Calculated properties

a-InGaZnO4 (cooling rate 3 K/ps), Ga atom (with a share of the trapped electrons; neighbours O at 1.84, 1.87 and 1.89 Å; nearest metal In at 2.82 Å; 1.68 Å from the defect) at an O vacancy (charge 0; the missing O was bonded to 1 In and 2 Ga; nearest metals Ga at 1.7 Å, In at 1.9 Å, Ga at 2.4 Å, In at 3.3 Å and Ga at 3.4 Å); DFT-r2SCAN (remark: not checked against measurements; a learned potential made the glass; with the core hole its sign may differ); ΔEB(Ga 1s, initial state) with respect to the pristine-film Ga average: 0.18 eV; defect-induced initial-state shift in the Ga 1s binding energy of the same atom: 0.04 eV
Ga2O3 with an amorphous structure, Ga atom (bonded to 5 O; 3.99 Å from the defect) at interstitial H (charge -1; as H on metal; nearest metals Ga at 1.6 Å, Ga at 2.5 Å, Ga at 2.6 Å, Ga at 2.8 Å and Ga at 3.7 Å); DFT-r2SCAN (remark: not checked against measurements; a learned potential made the glass; usually not the lowest form at this charge; includes a lasting rearrangement of the glass; without the cell's charged background, about 0.2 eV higher per unit of positive charge; with the core hole its sign may differ); ΔEB(Ga 1s, initial state) with respect to the pristine-film Ga average: 0.25 eV; defect-induced initial-state shift in the Ga 1s binding energy of the same atom: 0.13 eV
a-InGaO (In:Ga = 1:1), Ga atom (bonded to 5 O; 3.28 Å from the defect) at an O vacancy (charge +2; the missing O was bonded to 2 In and 1 Ga; nearest metals In at 2.1 Å, In at 2.7 Å, Ga at 3.0 Å, Ga at 3.1 Å and Ga at 3.2 Å); DFT-r2SCAN (remark: not checked against measurements; a learned potential made the glass; includes a lasting rearrangement of the glass; without the cell's charged background, about 0.2 eV higher per unit of positive charge; with the core hole its sign may differ); ΔEB(Ga 1s, initial state) with respect to the pristine-film Ga average: -0.28 eV; defect-induced initial-state shift in the Ga 1s binding energy of the same atom: 0.19 eV
a-GaZnO (Ga:Zn = 2:1), Ga atom (bonded to 5 O; 2.75 Å from the defect) at interstitial H (charge +1; as a hydroxyl; nearest metals Ga at 2.4 Å, Zn at 2.5 Å, Zn at 2.5 Å, Ga at 2.7 Å and Ga at 2.8 Å); DFT-r2SCAN (remark: not checked against measurements; a learned potential made the glass; without the cell's charged background, about 0.2 eV higher per unit of positive charge; with the core hole its sign may differ); ΔEB(Ga 1s, initial state) with respect to the pristine-film Ga average: 0.07 eV; defect-induced initial-state shift in the Ga 1s binding energy of the same atom: 0.12 eV